Calculated properties

Task: estimate the r2SCAN result for TbTmMgS$_{4}$ (terbium thulium magnesium sulfide) (space group Imma).
Answer: heat of formation -2.2 eV atom⁻¹